Simulation summary

Calculations on MoAu3 (R-3m, rhombohedral) with r2SCAN+rVV10 yield a V/N of 16.7 A^3/atom. Calculations on W2Ir4CuNi (P4/nmm) (+1.5% biaxial strain in the (001) plane) with GGA-PBEsol yield a density of electronic states g(E) within roughly 0.4 eV on either side of the Fermi level of 0.669 states/eV per atom, a total energy per atom referenced to zero strain of 7.240 meV per atom and a mean in-plane stress (negative in compression) of 5.518 GPa. With MACE-MPA-0 (machine-learned potential), we obtain for La2Ir3Pd4 (Fmmm) a heat of formation of -0.56 eV per atom. Calculations on Ag2CoSnS4 (I-4, tetragonal) (biaxial ε∥ = -0.5%, (001) plane) with r²SCAN yield a largest on-site spin moment of 2.348 Bohr magnetons, a total energy per atom referenced to zero strain of 0.185 meV per atom and a mean in-plane stress (negative in compression) of -0.261 GPa.